When NaBiS2 (space group Pm) is calculated with r2SCAN meta-GGA, the total energy with respect to the R3m configuration with 40% unlike-atom pairs is 46.12 meV atom⁻¹.
We ran DFT (PBEsol) on La₂SrBaN₂O₂ (space group R3m) (R3m order with 20% unlike pairs) and found that its total energy with respect to the R3m configuration with 40% unlike-atom pairs is 1.013 meV atom⁻¹.
When InBiSe2 (space group Cm) is calculated with optB88-vdW (remark: doubtful: it includes the strain energy of another functional's geometry), the total energy with respect to the R3m configuration with 40% unlike-atom pairs is -16.94 meV atom⁻¹.
We ran r2SCAN meta-GGA on AlGa₂B₂As₅ (space group R3m) (R3m order with 20% unlike pairs) and found that its total energy with respect to the R3m configuration with 40% unlike-atom pairs is 5.601 meV atom⁻¹.
We ran DFT (PBEsol) on ordered ScTe₀.₅Se₀.₅ (space group P1) and found that its total energy with respect to the R3m configuration with 40% unlike-atom pairs is 66.99 meV atom⁻¹.
When ordered GeSe₀.₅Te₀.₅ (space group R3m) (R3m order with 55% unlike pairs) is calculated with rev-vdW-DF2, the total energy with respect to the R3m configuration with 40% unlike-atom pairs is 3.260 meV atom⁻¹.
We ran PET-MAD-S 1.6+D3(BJ) (machine-learned potential) on ZrTeFI (space group R3m) (R3m order with 55% unlike pairs) and found that its total energy with respect to the R3m configuration with 40% unlike-atom pairs is 16.71 meV atom⁻¹.
We ran PBEsol+D3 on MgHg₂ZnTe₄ (magnesium mercury zinc telluride) (space group R3m) (R3m order with 10% unlike pairs) (remark: doubtful: it includes the strain energy of another functional's geometry) and found that its total energy with respect to the R3m configuration with 40% unlike-atom pairs is -4.607 meV atom⁻¹.